Calculations on a (110)-oriented surface of AlCoCu (F4̄3m, #216) (slab thickness = 7.7 Å) with PBEsol yield a work function Φ of 4.46 eV. With LDA, we obtain for a (010)-oriented surface of B₂CoNi (Amm2, #38) (slab thickness = 5.8 Å) a work function Φ of 5.11 eV. Calculations on a (112̄0)-oriented surface of BiInNiZn (P3m1, #156) (slab thickness = 6.4 Å) with PBEsol yield a work function Φ of 4.44 eV. Calculations on the (100) surface of Pd2GeSi (Pmn21) (7.0 Å film) with PBE yield a work function Φ of 4.41 eV. Calculations on a (010)-oriented surface of ReSb₄ (P1̄, #2) (slab thickness = 6.5 Å) with PBEsol yield a work function Φ of 4.28 eV. With PBEsol, we obtain for a (112̄0)-oriented surface of NbS (P6̄m2, #187) (slab thickness = 9.8 Å) a work function Φ of 4.16 eV. Calculations on a (010)-oriented surface of GeSiTi₂ (C2/m, #12) (slab thickness = 3.6 Å) with PBE yield a work function Φ of 4.09 eV. Calculations on a (001) thin film of MnSe (thickness of about 8 Å, with substitution of the outermost Mn by Ni) with PBE yield a work function Φ of 4.68 eV. With PBEsol, we obtain for a (100) thin film of TaW (thickness of about 10 Å, with substitution of the outermost Ta by Nb) a work function Φ of 4.00 eV. With PBEsol, we obtain for a (112̄0) thin film of Bi (thickness of about 12 Å, with substitution of the outermost Bi by Sn) a work function Φ of 4.03 eV. With PBE, we obtain for the (010) surface of CaCdZn (Ima2) (12.0 Å film) a work function Φ of 2.90 eV. Calculations on a (111) thin film of Ag₃Au (thickness of about 7 Å, with substitution of the outermost Ag by Mg) with PBEsol yield a work function Φ of 4.06 eV. With PBE+D4, we obtain for a 2D sheet of C a work function Φ of 4.26 eV. With WC, we obtain for a (001) thin film of MgO (thickness of about 10 Å, with substitution of the outermost Mg by Cu) a work function Φ of 5.53 eV. With PBE, we obtain for a (010)-oriented surface of NbW (Cmmm, #65) (slab thickness = 20.5 Å) a work function Φ of 4.59 eV. Calculations on a (111) thin film of ThTl₃ (thickness of about 11 Å, with substitution of the outermost Th by Y) with r²SCAN+SOC (remark: doubtful) yield a work function Φ of 3.97 eV. With PBE, we obtain for the (100) surface of orthorhombic Cu2GeSe3 (Imm2) (6.1 Å film) a work function Φ of 5.14 eV. Calculations on the (001) surface of BaNi2As2 (C2/m) (11.8 Å film) with PBE yield a work function Φ of 4.13 eV. With PBE, we obtain for the (11-20) surface of RuIr (P-6m2) (6.8 Å film) a work function Φ of 4.69 eV. Calculations on a (010)-oriented surface of lautite (AsCuS) (slab thickness = 3.8 Å) with r²SCAN yield a work function Φ of 5.15 eV. Calculations on a (010)-oriented surface of InSb (Pmmn, #59) (slab thickness = 17.5 Å) with LDA yield a work function Φ of 4.42 eV. Measurements on InSb (F-43m) find a work function of 4.77 eV (300 K, photoelectric emission). With LDA, we obtain for a (001)-oriented surface of Nb₂Ta₃ (C2/m, #12) (slab thickness = 10.3 Å) a work function Φ of 3.97 eV. With PBEsol, we obtain for a 2D sheet of S₂Se₂SnZr (remark: doubtful: the k-mesh, or the interpolation on it, may be too coarse) a work function Φ of 6.00 eV. With PBEsol, we obtain for a (001)-oriented surface of Al₄Ni₃ (C2/m, #12) (slab thickness = 13.6 Å) a work function Φ of 4.46 eV.